First-principles data

With PET-MAD-S 1.6+D3(BJ) (machine-learned potential), we obtain for monoclinic Al2InGaSe2S2 (space group Cm) (remark: doubtful: the cell and its end members may not have kept one structure) a formation energy referenced to the Cm phases of In3GaSe2S2 and Al3GaSe2S2 of 0.512 meV per atom.